Crystal; Symmetry; Method; Result
Rb2HgPaCl6; R3; HSE06 hybrid DFT; calculated minimum direct band gap 3.45 eV
MgAl2B28; P1; HSE06 hybrid DFT; "calculated minimum direct band gap 1.53 eV; calculated SOC-corrected band gap 1.38 eV"